Task: estimate the HSE result for MgSiAsP (I212121).
Answer: computed Eg^dir 1.89 eV, mass per unit volume 2.98 g/cm^3 and energy above the convex hull of competing phases 6 meV atom⁻¹

Task: estimate the r2SCAN+D4 result for a (310)-oriented surface of Li₂SiSe₃ (#36).
Answer: E_surf 0.42 J/m^2

In the lab, Mg2SiO4 (Pnma) shows a bulk modulus of 129 GPa (olivine, 298 K).
Task: estimate the r2SCAN, Reuss's bound at 300 K result for forsterite (Mg2SiO4) (Pnma).
Answer: r2SCAN Reuss-averaged bulk modulus at 300 K 122.8 GPa

Task: estimate the r2SCAN+rVV10 result for a (111)-oriented surface of cubic ZrOS.
Answer: E_surf 1.06 J/m^2

Task: estimate the r²SCAN result for a (0001)-oriented surface of Sr₂Rh₂Cu₁₅ (#166).
Answer: E_surf 1.38 J/m^2

Task: estimate the r²SCAN result for ordered Hf₂.₅Zr₀.₅C₂ (#12).
Answer: mean atomic volume 15.0 Å^3/atom

Q: What does HSE give for Sc3MoN4 (I-43m)?
A: The net magnetic moment μ is 0.00 μB per atom.

Task: estimate the Meep, on r2SCAN result for Ac2ZnO2 (I4/mmm).
Answer: extinction ratio of the wire-grid polariser at a wavelength of 365 nm 5.0 dB and TM transmittance of the wire-grid polarizer at 365 nm 83 %

Q: What does r²SCAN give for the (01-15) surface of MgHfO3 (R3c)?
A: The E_surf is 1.90 J/m^2.

Task: estimate the r2SCAN, quasi-harmonic to first order result for DyTaN₂ (#62).
Answer: r²SCAN orientation-averaged coefficient of linear thermal expansion at 300 K 6.1 ppm/°C, mean linear CTE (300–1000 K, r2SCAN) 6.99 ppm/°C, r2SCAN-calculated mean Grüneisen constant at 300 K 1.59 and r2SCAN thermal pressure coefficient at 300 K 4.20 MPa/K

Task: estimate the HSE result for ZrSiO4 (I41/amd).
Answer: largest principal value of the lattice thermal conductivity tensor at 300 K (HSE06, phonon BTE) 23.66 W/m·K

Task: estimate the r2SCAN+rVV10 result for ordered Mg₀.₇₅Zn₀.₂₅S (#31).
Answer: mass per unit volume 2.55 g/cm^3, energy above the convex hull of competing phases 48 meV atom⁻¹ and cohesive energy (E_coh) 3.90 eV/atom

Q: What does r²SCAN give for a (001)-oriented surface of YAlGe (#63)?
A: The E_surf is 1.15 J/m^2.

Q: What does r²SCAN give for KTlBi (C2/m)?
A: The mean atomic volume is 36.9 Å^3/atom.

Task: estimate the G0W0@r2SCAN (with r2SCAN's spin-orbit coupling added) result for 4H-ZnS.
Answer: computed smallest direct gap from G0W0 with spin-orbit coupling 3.70 eV and computed energy difference between the lowest direct and fundamental quasiparticle gaps (G₀W₀ including spin–orbit coupling) 0.00 eV

Q: What does GGA-PBEsol give for KTa₃S₆ (#189)?
A: The net magnetic moment μ is 0.00 μB per atom.

Q: What does r²SCAN give for YCu₄Hg (#216)?
A: The compression modulus is 119 GPa.

Q: What does HSE06+D3 give for BaBi₂O₄ (#12)?
A: The net magnetic moment μ is 0.00 μB per atom.

Task: estimate the r²SCAN result for HfZrO4 (P-4m2).
Answer: formation energy from the elements -3.73 eV/atom

Q: What does Boltzmann equation in r2SCAN give for farringtonite Mg₃(PO₄)₂?
A: The proportion of κL due to wave-like phonon tunnelling at 300 K (Boltzmann equation, r2SCAN) is 5.22 %, the ratio of maximum to minimum directional lattice thermal conductivity at 300 K from the Boltzmann transport equation with the r2SCAN functional is 1.74, the lowest directional κL at 300 K (r2SCAN, phonon BTE) is 5.68 W/m·K, the ⟨Γ/ω⟩ (phonon BTE, r2SCAN, 300 K) is 1.47 % and the average lattice thermal conductivity at 300 K (r2SCAN) is 7.59 W/m·K.

Task: estimate the r²SCAN result for LuCoGe (#62).
Answer: max. atomic moment 1.12 μB, μ_0M_s 0.00 T, unsigned degree of spin polarisation at EF 0.00 % and magnetic energy difference ΔE = E_other − EFM (lowest-energy other order) -58 meV per magnetic atom

Experiment gives CaWO4 (I41/a) an electronic permittivity of 3.75 (scheelite, along c).
Task: estimate the r2SCAN+U result for scheelite CaWO₄.
Answer: ε∞ 3.60, minimum optical vibrational frequency 84 cm⁻¹, highest Γ-point phonon frequency including LO–TO splitting 924 cm⁻¹, largest principal refractive index 1.91 and largest principal Born effective charge of W 4.97 e

Q: What does r²SCAN give for MgZn2-type YRe₂?
A: The shear modulus μ is 55 GPa and the elastic modulus is 151 GPa.

In the lab, BaHg (Pm-3m) shows a superconducting temperature of 2.32 K (CsCl type).
Q: What does isotropic Eliashberg theory in r2SCAN give for BaHg (Pm-3m)?
A: The r2SCAN-based critical temperature within the isotropic Migdal–Eliashberg formalism is 0.4 K.

Task: estimate the r²SCAN result for ScInS₃ (#161).
Answer: mass per unit volume 3.90 g/cm^3, energy above the convex hull of competing phases 45 meV atom⁻¹ and cohesive energy (E_coh) 4.49 eV/atom

Task: estimate the GGA-PBEsol result for Sc₂Sn₅ (#59) (wavelength: 633, thickness: 10).
Answer: CIELAB b* 1, chroma C* 2, fraction of incident solar radiation absorbed by a flat surface 32 %, daylight transmittance at a film thickness of 10 nm 18 %, bandwidth of hyperbolic dispersion 0.00 eV and absolute reflectance anisotropy between polarizations at 633 nm 7 points

Task: estimate the r²SCAN result for Hf₄GaC₂ (#194).
Answer: mass per unit volume 11.80 g/cm^3, energy above the convex hull of competing phases 74 meV atom⁻¹, cohesive energy (E_coh) 7.06 eV/atom and electronic DOS g(EF) 0.30 per eV per atom

Q: What does r²SCAN give for In₃Se₂ (#166)?
A: The r2SCAN resistivity of a square wire of width 8 nm at 300 K, including any spin-orbit correction is 71.4 uOhm cm, the Drude relaxation time at 300 K (r2SCAN, with any spin-orbit correction) is 8.8 fs, the electrical resistivity due to phonon scattering at 77 K in the Ziman approximation, using r2SCAN with any correction for spin-orbit interaction is 8.97 uOhm cm, the r2SCAN plasma frequency is 3.62 eV, the temperature coefficient of the phonon-limited resistivity at 300 K (r2SCAN, with any spin-orbit correction) is 0.343 % per K and the ρ_max/ρ_min over directions (r2SCAN, SOC-corrected where applicable) is 1.08.

Task: estimate the HSE result for CsSbSe₂ (#14).
Answer: computed E_gap 1.92 eV

Q: What does r2SCAN+rVV10 give for C12H5N18 (P-1) (remark: the magnetic order is undecided)?
A: The max. atomic moment is 0.14 μB, the μ_0M_s is 0.04 T and the unsigned degree of spin polarisation at EF is 98 %.

Task: estimate the r2SCAN, with a whole hole result for BaZnF4 (Cmc21) (element: F, hole: whole).
Answer: position of the first maximum in the first derivative of the full-core-hole F K-edge XAS spectrum 687.8 eV, F K-edge first-peak energy with a full core hole 689.3 eV, full-core-hole (FCH) F 1s photoabsorption cross section at the lowest-energy peak 0.595 Mb and photon energy of the most intense F 1s NEXAFS resonance with a full core hole 689.3 eV

Q: What does strained cells' stresses (r2SCAN+rVV10) give for Ba₃Sn₂ (#96)?
A: The longitudinal modulus M passed to AMSET is 53 GPa.